DFT results

DFT (r2SCAN) gives the CoW (11-20) surface [P-6m2, #187] (5.4-Å-thick slab) (remark: doubtful: it includes the strain energy of another functional's geometry) a surface energy σ of 2.7 J m⁻². DFT-PBE predicts that a bismuth atom occupying a silicon lattice site (site 1 of 2) in O<sub>2</sub>Si [P-1, #2] (1 of 12 replaced) has an average of the 4 shortest interatomic distances from the doping site of 2.116 Å and a relative variation of the volume per atom of 6.958 %. DFT (r2SCAN) predicts that α-AlF<sub>4</sub>Rb [P4/mbm, #127] has a calculated minimum vertical band gap of 7.864 eV. optB88-vdW predicts that a cesium atom occupying a rubidium lattice site in vacancy-ordered double perovskite Br<sub>6</sub>Rb<sub>2</sub>Sn (1 of 8 replaced) (remark: doubtful: it includes the strain energy of another functional's geometry) has a ΔE<sub>sub</sub> of -0.2 eV. DFT (r2SCAN) gives a neutral Si-on-Ge antisite in Ir4SiGe3 [R3] (32-atom cell) a mean density of states in a window of roughly ±0.4 eV centred on E<sub>F</sub> of 0.172 states/eV per atom. PBE+D3(BJ) gives a tantalum atom occupying a tungsten lattice site (site 3 of 4) in ordered WS<sub>0.25</sub>Se<sub>1.75</sub> [P3m1, #156] (1 of 12 replaced) a unit-cell edge length a of 3.280 Å, a lattice parameter c of 25.24 Å, an average of the 6 shortest interatomic distances from the doping site of 2.512 Å and a relative variation of the volume per atom of 0.255 %. rev-vdW-DF2 predicts that L12 LaPd<sub>3</sub> (remark: doubtful: it includes the strain energy of another functional's geometry) has a ΔE<sub>f</sub> of -0.8 eV/atom. PET-OMAD-S (machine-learned potential) gives a beryllium atom occupying an aluminum lattice site (site 1 of 4) in Al<sub>4</sub>As<sub>4</sub>BSb [P1, #1] (1 of 12 replaced) a ΔE<sub>sub</sub> of 0.4 eV.